compound	space group	functional	mean atomic volume [Å3/atom]
RhSb3Se8	R-3m	r²SCAN+D3(BJ)	24.9